Simulation summary

formula; case; theory; remark; ⁷³Ge A-tensor principal component with the smallest absolute value [MHz]; intermediate-magnitude principal value of the ⁷³Ge hyperfine tensor [MHz]; largest-magnitude principal value of the ⁷³Ge hyperfine tensor [MHz]
germanium; substitutional Cu dopant (Cu_Ge), at the measured lattice, charge -2, spin 1/2, about Cs symmetry, nucleus: Ge with 1 Cu at 2.35 Å and 3 Ge at 2.44 to 2.46 Å, with the most spin; HSE06; "probably depends on the cell's size; sensitive to the k-mesh; the isotropic part lacks core polarization"; -80.9; -81.6; -111
zinc blende SiGe; Sb substitutional on Si neighboring a P substitutional on Ge (Sb_Si–P_Ge), an ordered alloy, charge +1, spin 1/2, about C3v symmetry, nucleus: Ge with 4 Si at 2.39 to 2.40 Å, 8.19 Å from the atom with the most spin, mean of 3 alike; HSE06; the isotropic part lacks core polarization; -11.3; -11.5; -13.1